{"compound": "HF-induced splitting of the Si–N bond in a water-solvated silicon nitride cluster (Si(NH2)2(OH)-NHSiH3)", "system": "plus 6 explicit H2O, etchant conc. 1 M, proceeding associatively", "method": "ωB97M-V/C-PCM//B3LYP-D4", "remark": "this method missed its lab check", "Gibbs free energy of the reactant complex relative to the separated reactants at 25 °C [kJ/mol]": -1.4, "relative Gibbs energy of TS1 (Si-O formation, 25 °C, separated reactants taken as zero) [kJ/mol]": 21.4, "G_rel of the 1st intermediate (adduct, T = 25 °C, referenced to separated reactants) [kJ/mol]": 9.9, "TS2 free energy referenced to the free reactants (H-transfer step, T = 25 °C) [kJ/mol]": 13.1, "free energy of intermediate 2 (an adduct) with respect to the isolated reactants at 25 °C [kJ/mol]": 2.9, "Gibbs free energy of TS3 (H transfer) relative to the separated reactants at 25 °C [kJ/mol]": 11.7}
{"compound": "aqueous cleavage of the Si-O bond of SiF-O at a corner of the prism Si6O9, on the edge between its two triangles, whose other corners bear H (a cluster model of SiO2) by HF with H3O⁺", "system": "1 M pre-complexed etchant, +3 explicit H2O, associative route", "method": "PBE0-D3(BJ)/SMD//B3LYP-D4", "remark": "this method missed its lab check", "Gibbs free energy of the reactant complex relative to the separated reactants at 25 °C [kJ/mol]": 33.2, "activation free energy ΔG‡ from the isolated reactants to TS1 at 25 °C (H transfer with formation of the Si-F bond) [kJ/mol]": 59.4, "ΔGIM relative to the sum of the isolated reactants (adduct intermediate, T = 25 °C) [kJ/mol]": 50.0, "ΔG‡ of the second TS (Si–O scission with H transfer, 25 °C) measured from the separated reactants [kJ/mol]": 68.9, "ΔG of the product complex vs. separated reactants (25 °C) [kJ/mol]": 21.2}
{"compound": "the aqueous oxidation of the Si-Si bond of Si(OH)F-Si on an edge of a ten-atom cage cut from silicon and capped with H, as on a (100) face (a cluster model of silicon) by H2O2 with NH3", "system": "3 further explicit waters, etchant at 1 mol/L, its parts already together, multistep oxidation", "method": "ωB97M-V/SMD//B3LYP-D4", "remark": "this method missed its lab check", "Gibbs free energy of the reactant complex relative to the separated reactants at 25 °C [kJ/mol]": 7.8, "activation free energy ΔG‡ from the isolated reactants to TS1 at 25 °C (H transfer with formation of the Si-O bond) [kJ/mol]": 32.8, "ΔGIM relative to the sum of the isolated reactants (adduct intermediate, T = 25 °C) [kJ/mol]": -1.6, "Gibbs free energy of TS2 (Si–O formation, Si–Si and O–O cleavage, H transfer) relative to the separated reactants at 25 °C [kJ/mol]": 16.6, "ΔG of the product complex vs. separated reactants (25 °C) [kJ/mol]": -515.4}
{"compound": "aqueous-phase oxidation of SiHF-Si at its Si-Si bond (edge site, H-passivated Si10 cluster, (100) model) by H2O2 with HCl", "system": "3 extra waters included explicitly, relative to the preassociated etchant at 1 M, single-step oxidation path", "method": "LC-ωPBE-D3(BJ)/SMD//B3LYP-D4", "remark": "this method missed its lab check", "Gibbs free energy of the reactant complex relative to the separated reactants at 25 °C [kJ/mol]": 30.0, "ΔGTS relative to separated reactants, 3 Si-O bond formations, Si-Si scission, O-O scission and transfer of 2 H, 25 °C [kJ/mol]": 102.1, "ΔG of the product complex vs. separated reactants (25 °C) [kJ/mol]": -476.5}
{"compound": "the aqueous cleavage of the Si-N bond of SiF3-NHBH2 (a cluster model of SiBN) by HF2⁻", "system": "3 further explicit waters, etchant at 1 mol/L, associative path", "method": "ωB97M-V/C-PCM//B3LYP-D4", "remark": "this method missed its lab check", "Gibbs free energy of the reactant complex relative to the separated reactants at 25 °C [kJ/mol]": 26.8, "G_rel of the 1st intermediate (adduct, T = 25 °C, referenced to separated reactants) [kJ/mol]": -14.4, "free energy of intermediate 2 (an adduct) with respect to the isolated reactants at 25 °C [kJ/mol]": 40.0, "ΔG of the product complex vs. separated reactants (25 °C) [kJ/mol]": -92.4}
{"compound": "the aqueous cleavage of the Si-O bond of Si(CH3)2(OH)-OH (a cluster model of a low-k organosilicate) by water (helped by H3PO4)", "system": "3 further explicit waters, etchant at 1 mol/L, direct path with no adduct", "method": "ωB97M-V/SMD//B3LYP-D4", "remark": "this method missed its lab check", "Gibbs free energy of the reactant complex relative to the separated reactants at 25 °C [kJ/mol]": 10.7, "Gibbs energy of the transition state relative to the separated reactants (Si-O forming, Si-O breaking and H transfer, 25 °C) [kJ/mol]": 83.4, "ΔG of the product complex vs. separated reactants (25 °C) [kJ/mol]": 17.0}
{"compound": "scission of the Si-N bond of SiF3-NHSiH3 (a Si3N4 model cluster) by OH⁻ in aqueous solution", "system": "plus 6 explicit H2O, etchant conc. 1 M, proceeding associatively", "method": "r²SCAN-D4/SMD//B3LYP-D4", "remark": "this method missed its lab check", "Gibbs free energy of the reactant complex relative to the separated reactants at 25 °C [kJ/mol]": 9.9, "activation free energy ΔG‡ from the isolated reactants to TS1 at 25 °C (H transfer with formation of the Si-O bond) [kJ/mol]": 29.2, "G_rel of the 1st intermediate (adduct, T = 25 °C, referenced to separated reactants) [kJ/mol]": -72.4, "relative free energy of TS2 at 25 °C (Si-O bond formation, separated reactants taken as zero) [kJ/mol]": -17.4, "free energy of intermediate 2 (an adduct) with respect to the isolated reactants at 25 °C [kJ/mol]": -27.0, "Gibbs free energy change at 25 °C from the separated reactants to the third transition state (2 H transfers) [kJ/mol]": -19.4}
{"compound": "the aqueous cleavage of the Si-H bond of SiH(NH2)2-H (a cluster model of hydrogen-rich nitride or polysilazane) by F⁻", "system": "3 further explicit waters, etchant at 1 mol/L, associative path", "method": "r²SCAN-D4/SMD//B3LYP-D4", "remark": "this method missed its lab check", "Gibbs free energy of the reactant complex relative to the separated reactants at 25 °C [kJ/mol]": 25.8, "ΔG_TS1 vs. isolated reactants (Si–O bond making plus 2 H transfers, T = 25 °C) [kJ/mol]": 70.2, "G_rel of the 1st intermediate (adduct, T = 25 °C, referenced to separated reactants) [kJ/mol]": 1.7, "relative free energy of TS2 at 25 °C (Si-F bond formation, separated reactants taken as zero) [kJ/mol]": 56.2, "free energy of intermediate 2 (an adduct) with respect to the isolated reactants at 25 °C [kJ/mol]": 24.2, "Gibbs free energy of TS3 (Si-H bond cleavage) relative to the separated reactants at 25 °C [kJ/mol]": 68.9}
{"compound": "OH⁻-mediated aqueous cleavage, with N(CH3)4⁺, of the Si-Si bond of SiH2-Si on a cage edge, in a ten-atom silicon cluster model capped with H mimicking a (100) face", "system": "1 M pre-complexed etchant, +3 explicit H2O, associative route", "method": "ωB97M-V/C-PCM//B3LYP-D4", "remark": "this method missed its lab check", "Gibbs free energy of the reactant complex relative to the separated reactants at 25 °C [kJ/mol]": 35.0, "relative Gibbs energy of TS1 (Si-O formation, 25 °C, separated reactants taken as zero) [kJ/mol]": 34.5, "G_rel of the 1st intermediate (adduct, T = 25 °C, referenced to separated reactants) [kJ/mol]": 4.2, "G(INT2) − G(separated reactants) at 25 °C (bond broken, new group on the center) [kJ/mol]": -2.5, "Gibbs free energy of TS3 (H transfer) relative to the separated reactants at 25 °C [kJ/mol]": 20.6, "ΔG of the product complex vs. separated reactants (25 °C) [kJ/mol]": -59.7}
{"compound": "aqueous cleavage of the Si-Si bond of Si(OH)-Si at a corner of a ten-atom cage cut from silicon and capped with H, as on a (111) face (a cluster model of silicon) by F⁻ with NH4⁺", "system": "1 M pre-complexed etchant, +3 explicit H2O, associative route", "method": "PBE0-D3(BJ)/SMD//B3LYP-D4", "remark": "this method missed its lab check", "Gibbs free energy of the reactant complex relative to the separated reactants at 25 °C [kJ/mol]": 11.0, "relative Gibbs energy of TS1 (Si-F formation, 25 °C, separated reactants taken as zero) [kJ/mol]": 55.6, "G_rel of the 1st intermediate (adduct, T = 25 °C, referenced to separated reactants) [kJ/mol]": 41.1, "G(INT2) − G(separated reactants) at 25 °C (bond broken, new group on the center) [kJ/mol]": 49.2, "Gibbs free energy of TS3 (H transfer) relative to the separated reactants at 25 °C [kJ/mol]": 69.4, "ΔG of the product complex vs. separated reactants (25 °C) [kJ/mol]": -27.2}
{"compound": "aqueous H2O2/F⁻ oxidation of the Si-H bond of SiH3-H", "system": "nonconcerted oxidation, 3 additional explicit H₂O, 1 M preformed etchant complex", "method": "r²SCAN-D4/SMD//B3LYP-D4", "remark": "this method missed its lab check", "Gibbs free energy of the reactant complex relative to the separated reactants at 25 °C [kJ/mol]": 20.0, "ΔG_TS1 vs. isolated reactants (Si–O bond making plus 2 H transfers, T = 25 °C) [kJ/mol]": 61.6, "ΔGIM relative to the sum of the isolated reactants (adduct intermediate, T = 25 °C) [kJ/mol]": 63.6, "second transition-state free energy at 25 °C for oxygen–hydrogen bond formation with hydrogen transfer and cleavage of the Si–H and O–O bonds, referenced to infinitely separated reactants [kJ/mol]": 77.2, "ΔG of the product complex vs. separated reactants (25 °C) [kJ/mol]": -402.3}
{"compound": "Si–Si bond-breaking reaction between HF2⁻ and SiF3-Si(SiH3)2GeH3, a cluster model for SiGe, in water", "system": "plus 3 explicit H2O, etchant conc. 1 M, proceeding associatively", "method": "ωB97M-V/SMD//B3LYP-D4", "remark": "this method missed its lab check", "Gibbs free energy of the reactant complex relative to the separated reactants at 25 °C [kJ/mol]": 16.5, "G_rel of the 1st intermediate (adduct, T = 25 °C, referenced to separated reactants) [kJ/mol]": -15.9, "Gibbs free energy of TS2 (Si–F bond formation with H transfer) relative to the separated reactants at 25 °C [kJ/mol]": 2.4, "free energy of intermediate 2 (an adduct) with respect to the isolated reactants at 25 °C [kJ/mol]": -14.7, "relative free energy of TS3 with respect to the isolated reactants (Si-Si bond scission, at 25 °C) [kJ/mol]": 12.1, "INT3 free energy at 25 °C referenced to infinitely separated reactants (after bond scission, with a new group on the reaction center) [kJ/mol]": -7.6}